Computed values

Crystal & System & Method & Remark & Adsorption energy (negative if bound) [eV] \\
\hline
SnF$_{4}$ adsorption complex on clean Cu(111) & molecularly adsorbed at 1.14 per nm² & r2SCAN+rVV10 & this method missed its lab check; partly dissociated, with a bond stretched by over 18% & -2.66 \\